First-principles data

Within r2SCAN, the 10 non-hydroxyl O atoms (those within 4 Å of the defect) at interstitial H (charge +1; as a hydroxyl; nearest metals In at 2.5 Å, Ga at 2.5 Å, Zn at 2.5 Å, In at 2.5 Å and In at 3.0 Å) in InGaZnO₄ (amorphous) (remark: not checked against measurements; a learned potential made the glass; without the cell's charged background, about 0.2 eV higher per unit of positive charge) is found to have a mean initial-state ΔE_B(O 1s) relative to the same atoms with no defect of 0.23 eV.